DFT results

Pd on In2AsP(110) by r²SCAN with HSE06 band edges (remark: this method failed a lab check: a barrier's change between two contacts on one III–V crystal; this method failed a lab check: a barrier's change between two nitrides or other such compounds on Si or Ge) -> n-type barrier height -0.0178 eV, p-type barrier height 0.769 eV
rhombohedral PdCoO2(0001) on hexagonal tungsten diselenide (0001) by r²SCAN+rVV10 (remark: this method failed a lab check: work of separation) -> ideal work of separation (W_sep) 1.96 J/m^2
tetragonal Ti5Se4(100) contact to cubic zinc selenide (110) by r²SCAN+rVV10 with HSE06 band edges (remark: this method failed a lab check: a barrier's change between two metals on one substrate) -> n-type barrier height 0.446 eV, p-type barrier height 1.90 eV
tetragonal lanthanum oxychloride (001)/orthorhombic tetraindium triselenide (010) by r²SCAN+rVV10 with HSE06 band edges -> Ev(LaOCl) - Ev(In4Se3) -2.88 eV, Ec(LaOCl) - Ec(In4Se3) 2.10 eV
orthorhombic V3CoB4 (Pmm2) by DFT-r2SCAN -> K0 276 GPa
Fm-3m LiCl(100) on F-43m AlAs(100) by r²SCAN+rVV10 with HSE06 band edges -> Ev(LiCl) - Ev(AlAs) -4.59 eV, Ec(LiCl) - Ec(AlAs) 1.33 eV
Ir(001) on TiO2-ended BaTiO3(001) (cubic perovskite structure) by r²SCAN+rVV10 with HSE06 band edges -> n-type barrier height 0.393 eV
cubic strontium oxide (100) on orthorhombic Cd2GeAs4(101), fit 2 by r²SCAN+rVV10 -> ideal work of separation (W_sep) 0.559 J/m^2, shortest interatomic distance across the interface 2.19 Å, interface dipole (ID) -1.68 eV
orthorhombic Sr7In3O2 (Cmmm), (100) surface plane by DFT-r2SCAN -> E_vac − EF 2.63 eV
orthorhombic germanium monosulfide (100)/rhombohedral RbLuSe2(11-20) by r²SCAN+rVV10 with HSE06 band edges -> Ev(GeS) - Ev(RbLuSe2) 0.442 eV, Ec(GeS) - Ec(RbLuSe2) -0.524 eV
ruthenium/cadmium selenide (10-10) interface by r²SCAN with HSE06 band edges (remark: this method failed a lab check: a barrier's change between two contacts on one III–V crystal; this method failed a lab check: a barrier's change between two nitrides or other such compounds on Si or Ge) -> n-type barrier height -0.274 eV, p-type barrier height 1.69 eV
ScNi6In6 (P6/mmm) by DFT-r2SCAN -> formation energy from the elements -0.23 eV/atom